First-principles data

| Compound | Case | Theory | Remark | Average initial-state O 1s core-level binding energy shift relative to the same atoms in the defect-free structure [eV] |
|---|---|---|---|---|
| amorphous In-Ga-Zn oxide (In:Ga:Zn = 5:1:3) | 16 O atoms (those within 4 Å of the defect) at an O vacancy holding one H (charge -1; as H on metal; the missing O was bonded to 4 In; nearest metals In at 1.7 Å, In at 1.8 Å, In at 2.2 Å, In at 2.4 Å and Zn at 3.2 Å) | DFT (r2SCAN) | not checked against measurements; a learned potential made the glass; it may ionize in a larger cell; metals trap two of the electrons, and in HSE06 such forms are almost never as stable as charge +1; without the cell's charged background, about 0.2 eV higher per unit of positive charge | -0.04 |
| amorphous In-Ga mixed oxide with a molar In-to-Ga ratio of 1:2 | 13 non-hydroxyl O atoms (those within 4 Å of the defect) at interstitial H (charge +1; as a hydroxyl; nearest metals Ga at 2.3 Å, In at 2.4 Å, In at 2.6 Å, Ga at 2.7 Å and In at 2.9 Å) | DFT (r2SCAN) | not checked against measurements; a learned potential made the glass; without the cell's charged background, about 0.2 eV higher per unit of positive charge | 0.08 |
| amorphous Ga2O3 (a-Ga2O3) | 13 non-hydroxyl O atoms (those within 4 Å of the defect) at interstitial H (charge -1; as a hydroxyl; nearest metals Ga at 2.5 Å, Ga at 2.5 Å, Ga at 2.8 Å, Ga at 2.9 Å and Ga at 3.1 Å) | DFT (r2SCAN) | not checked against measurements; a learned potential made the glass; metals trap two of the electrons; without the cell's charged background, about 0.2 eV higher per unit of positive charge | -0.24 |
| amorphous oxide with a metal composition of In:Ga:Zn = 3:2:1 | 15 O atoms (those within 4 Å of the defect) at an O vacancy (charge +2; the missing O was bonded to 1 In and 2 Ga; nearest metals In at 1.9 Å, Ga at 2.2 Å, Ga at 2.7 Å, Ga at 3.4 Å and Ga at 3.5 Å) | DFT (r2SCAN) | not checked against measurements; a learned potential made the glass; includes a lasting rearrangement of the glass; without the cell's charged background, about 0.2 eV higher per unit of positive charge | 0.00 |